{"formula": "Rh(111)–LaAlO₃(101̄4) interface", "xc": "r²SCAN+rVV10 with HSE06 band edges", "electron barrier height [eV]": 2.09}
{"formula": "Pm-3m VIr3(110) on Imma Ca3GeO(001)", "xc": "r²SCAN+rVV10", "remark": "this method failed a lab check: work of separation", "work of separation W_sep [J/m²]": 2.52}
{"formula": "LaRh₂/SiGe(110)", "xc": "r2SCAN", "specific interfacial energy [J/m²]": -0.46}
{"formula": "monoclinic Ta₂O₅(110)/hexagonal BeO(101̄0)", "xc": "r²SCAN+rVV10 with HSE06 band edges", "valence band discontinuity ΔEv (positive if higher in Ta₂O₅) [eV]": 0.38, "conduction band discontinuity ΔEc (positive if higher in Ta₂O₅) [eV]": -4.53}
{"formula": "Ga in place of Si at the interface of Er3Si5(11-21) on Si(001)", "case": "1.69×10¹⁴ per cm²", "xc": "r2SCAN", "remark": "an idealized interface; this method failed its lab check", "energy on the substitutional site in the interior of Si relative to the main interface site [eV]": 1.03, "energy at the substitutional site in the seventh Si atomic layer relative to the main interface site [eV]": 0.99, "site energy when replacing a host atom in the third silicon atomic layer, with the main interface site taken as zero [eV]": 0.78, "energy on the substitutional site in the first atomic layer of Si relative to the main interface site [eV]": 0.27, "ΔE vs. main interface site (Si site, Er₃Si₅ atomic layer 1) [eV]": 0.21, "ΔE vs. main interface site (Si site, 3rd atomic layer of Er₃Si₅) [eV]": 0.00}
{"formula": "body-centered cubic V(110) on a monoclinic Ba₂TiO₄(101̄) substrate", "xc": "r²SCAN+rVV10", "remark": "this method failed a lab check: work of separation", "work of separation W_sep [J/m²]": 1.82}
{"formula": "Mn-doped Ni at 750 K", "xc": "r2SCAN", "Gibbs free energy of grain boundary segregation [eV]": -0.214, "grain boundary segregation energy for the lowest-energy site [eV]": -0.283, "misfit volume ΔV [Å³]": 2.660}
{"formula": "NaCl-type InTe(111) on an orthorhombic FeP₂(001) substrate", "xc": "r²SCAN+rVV10", "shortest nearest-neighbour distance across the interface [angstrom]": 2.49, "interfacial dipole [eV]": -0.80}